- NbNiSr2O6 (I4/m): DFT-r2SCAN (remark: the magnetic order is undecided) largest local moment 0.94 Bohr magnetons, magnetic polarization J 0.10 T, abs((N_↑ − N_↓)/(N_↑ + N_↓)) at E_F 100 %, min(E_non-FM) − E_FM 0.0 meV per magnetic atom
- MnBaTeO6 (P312): r²SCAN+U+rVV10 largest local moment 2.62 Bohr magnetons, magnetic polarization J 0.00 T, min(E_non-FM) − E_FM -1 meV per magnetic atom
- In2Eu2Ca2N (I41/amd), neutral N monovacancy (V_N): DFT-r2SCAN change in total cell magnetization due to one vacancy 1.29 Bohr magnetons
- (11-3)-oriented Ni3ZrSi2 surface (C2/m): RPBE H adsorption energy (RPBE) -0.62 eV
- ordered NdTe0.2Se0.8 (C2/m): r²SCAN+rVV10 bulk modulus 77 GPa
- Na4AlTiSi2O12P (Cc): DFT-r2SCAN calculated bandgap energy 3.18 eV
- In5As3S3 (Pmm2), neutral In monovacancy (V_In), indium-rich environment: r²SCAN+rVV10 defect formation energy 3.39 eV
- WScSi (Pnma): r²SCAN+rVV10 bulk modulus 165 GPa